{"formula": "AgGaTeS", "sg": "Cc, no. 9", "case": "n-type carriers", "xc": "r²SCAN+SOC", "maximum power factor per unit relaxation time (PF/τ) for Seebeck magnitudes ≥ 100 μV/K at 900 K [×10¹⁰ W/(m K² s)]": 6.8}
{"formula": "Cu2HgSnTe2S2", "sg": "C2, no. 5", "case": "n-type carriers", "xc": "HSE06+SOC", "maximum power factor per unit relaxation time (PF/τ) for Seebeck magnitudes ≥ 100 μV/K at 300 K [×10¹⁰ W/(m K² s)]": 1.1, "maximum power factor per unit relaxation time (PF/τ) for Seebeck magnitudes ≥ 100 μV/K at 600 K [×10¹⁰ W/(m K² s)]": 10}
{"formula": "BaAu2GeTe4", "sg": "I222, no. 23", "case": "hole transport", "xc": "r²SCAN+SOC", "remark": "The undoped crystal's own electrons and holes change the coefficient by 10 μV/K or more up to 10¹⁹ per cm³ at 300 K, up to 10²⁰ at 600 K and up to 10²⁰ at 900 K, and the second set's often at heavier doping and lower temperature too. Those values hang on the overlap, and on giving electrons and holes the same relaxation time. r2SCAN can close a real gap. HSE06 gives these bands a gap of 0.11 eV", "largest ratio of power factor to scattering time at 300 K [×10¹⁰ W/(m K² s)]": 3.5, "largest ratio of power factor to scattering time at 600 K [×10¹⁰ W/(m K² s)]": 7.3, "largest ratio of power factor to scattering time at 900 K [×10¹⁰ W/(m K² s)]": 11}
{"formula": "La3Ga5HfO14", "sg": "P321", "case": "electrons", "xc": "HSE06+SOC", "largest ratio of power factor to scattering time at 300 K [×10¹⁰ W/(m K² s)]": 2.7, "largest ratio of power factor to scattering time at 600 K [×10¹⁰ W/(m K² s)]": 7.5, "largest ratio of power factor to scattering time at 900 K [×10¹⁰ W/(m K² s)]": 14}